| compound | symmetry | theory | calculated band gap [eV] |
|---|---|---|---|
| CaAu$_3$Ga | I4mm, #107 | DFT (PBEsol) | 0.00 |